- SiI2CH2CHCH2* ⟶ SiICH2CHCH2* + I* at the Si-terminated (011) facet of PtSi (lattice constants b < a < c): optB88-vdW//rev-vdW-DF2 (remark: the same calculation in rev-vdW-DF2 missed its lab check) barrier height from the adsorbed reactant to the transition state 0.17 eV
- hydrogen-covered germanium (001) 2×1 surface, reaction PH3(g) + H* → PH2* + H2(g) (exchange with a surface group; the two bonds swap partners) at a surface Sn atom next to Ge, 2.56 nm² surface cell: HSE06-D3(BJ)//r2SCAN+rVV10 (remark: not checked against measurements) pre-reaction adsorption energy, negative when bound -0.26 eV, E(separated products) − E(separated reactants) -0.49 eV, reaction energy from separated reactants to adsorbed products, before desorption -0.56 eV, energy of desorption of the gaseous product 0.07 eV